1. 180° ferroelectric domain wall lying in the (11-20) plane of wurtzite Al0.750Y0.250N, (11-20) armchair IDB, one 240-site random-alloy cell: HSE06 on r2SCAN+rVV10 geometries (remark: not checked against measurements; the path didn't fully converge) mean barrier for the wall to move one step, held flat 178 mJ/m²
2. Nb (space group No. 229), vacancy-mediated jump of one Mo solute atom into an adjacent vacant Nb site, migration path of 2.86 Å, initial-to-final site vector (0.5, 0.5, 0.5) in crystal coordinates: PBEsol + a wind-force scattering model (remark: the same calculation in r2SCAN missed its lab check; its sign is often wrong in transition metals) electron-wind coefficient K, the wind's effective charge times the resistivity (negative if pushed along the electron flow) (current along the jump) 115 μΩ cm